First-principles data

[PBE+D3] Cs2CuInI6 (Fm-3m): lowest optical phonon at the zone centre (negative if imaginary) = -35.90 cm⁻¹
[SevenNet-l3i5 (machine-learned potential)] MnCoPd3Pt3 (Pmm2): lowest optical phonon at the zone centre (negative if imaginary) = 78.07 cm⁻¹
[GGA-PBEsol] SrPbF4 (P4/mmm): lowest optical phonon at the zone centre (negative if imaginary) = 75.78 cm⁻¹
[GGA-PBEsol] Ru, +3.38% shear strain between [0001] and [1-100]: lowest optical phonon at the zone centre (negative if imaginary) = 196.9 cm⁻¹
[GGA-PBE] ReSeTe, sheet: lowest optical phonon at the zone centre (negative if imaginary) = 136.5 cm⁻¹
[r²SCAN] YScSi2O7 (C2): lowest optical phonon at the zone centre (negative if imaginary) = 124.8 cm⁻¹, mean electronic relative permittivity = 3.217, long-wavelength refractive index (mean over directions) = 1.794
[MACE-MPA-0 (machine-learned potential)] Y2ScAlO6 (P-6m2), +1% biaxial strain in the (0001) plane, other dimensions held: lowest optical phonon at the zone centre (negative if imaginary) = 99.69 cm⁻¹
[EAM (force field)] WMo2 (P-3m1), +1.2% biaxial strain in the (0001) plane: lowest optical phonon at the zone centre (negative if imaginary) = 154.3 cm⁻¹
[GGA-PBE] Al2B3N4P (Imm2), +2.25% shear strain between [001] and [100]: lowest optical phonon at the zone centre (negative if imaginary) = 209.2 cm⁻¹
[GGA-PBEsol] NaAlSi (P4/nmm), +1.5% uniaxial strain along [001]: lowest optical phonon at the zone centre (negative if imaginary) = 105.9 cm⁻¹
[PET-OMat-S+D3(BJ) (machine-learned potential)] WMo3S8 (P-6m2): lowest optical phonon at the zone centre (negative if imaginary) = 17.56 cm⁻¹
[GGA-PBE] defect chalcopyrite ZnAl2Se4: lowest optical phonon at the zone centre (negative if imaginary) = 80.07 cm⁻¹, mean electronic relative permittivity = 6.297, long-wavelength refractive index (mean over directions) = 2.509, birefringence (extraordinary less ordinary index) = 0.007
[LDA] GaSb, -1.6% uniaxial strain along [001]: lowest optical phonon at the zone centre (negative if imaginary) = 228.4 cm⁻¹
[PET-OMat-S+D3(BJ) (machine-learned potential)] MoSeTe (R3m), +2.4% biaxial strain in the (0001) plane: lowest optical phonon at the zone centre (negative if imaginary) = 143.1 cm⁻¹
[MACE-MPA-0+D3(BJ) (machine-learned potential)] tetradymite-type Sb2SeTe2 (R-3m), +2.25% biaxial strain in the (0001) plane: lowest optical phonon at the zone centre (negative if imaginary) = 54.03 cm⁻¹
[SevenNet-0 (machine-learned potential)] InGaN2 (P-4m2), -3% biaxial strain in the (001) plane, other dimensions held: lowest optical phonon at the zone centre (negative if imaginary) = 140.8 cm⁻¹